compound, space group, case, theory, remark, calculated largest energy gap near the Fermi level [eV], calculated gap between the highest occupied and lowest unoccupied levels [eV]
ZnGeO3, Pnma, "P substituting for Zn, 25% P", hybrid DFT (HSE06), "doubtful: the cells may differ in a second way, such as a distortion that only some of them made, so their differences needn't come from the stated change", 0.985, 0.848